DFT results

| crystal | symmetry | theory | average volume per atom [Å3/atom] |
|---|---|---|---|
| BiNiO3 | P-1 | PBE+U | 12.3 |